{"compound": "diamond cubic Si", "system": "Nᵢ–Cᵢ center, net spin 1 μB at charge 0 and 0 μB at charge -1", "method": "DD-r2SCAN", "remark": "such values missed their lab check", "vertical emission energy if radiative (electron capture at charge 0) [eV]": 0.21, "vertical photoionization energy (electron release from charge -1) [eV]": 0.39, "vertical emission energy if radiative (hole capture at charge -1) [eV]": 0.76, "vertical photoionization energy (hole release from charge 0) [eV]": 0.94}